When the reaction [C2H2N3]* + Hf(NMe2)4 → NMe2* + [C2H2N3]Hf(NMe2)3 (Hf(NMe2)4 = tetrakis(dimethylamido)hafnium) at a full inhibitor layer of 1,2,4-triazole (bound by triazole + OH* → C2H2N3* + H2O; 3.4 per nm²) on amorphous SiO2 film surface with an areal OH density of 4.1/nm² (10 Pa gas pressure, 1.45 nm² cell) is calculated with transition-state theory on r²SCAN+rVV10 (remark: not checked against measurements; one patch of a glass that a learned potential made; the slab has a lower form; with estimated vibrations), the activation energy from the local Arrhenius slope for gaseous product desorption at 250 °C is 0.90 eV, the log₁₀ of the Arrhenius prefactor for desorption of the gaseous reaction product, in s⁻¹, at 250 °C is 20.3 and the common logarithm of k_des in s⁻¹ for the volatile product at 250 °C is 11.7.